Computed values

InAlSe3 (R3m, No. 160) | r2SCAN+rVV10 | total magnetic moment per atom 0.00 μB/atom
KAu3Si (R-3m) | r2SCAN meta-GGA | crystallographic density Dx 8.85 g/cm^3 | cohesive energy Ec 3.43 eV atom⁻¹ | density of states at the Fermi energy 0.16 per eV per atom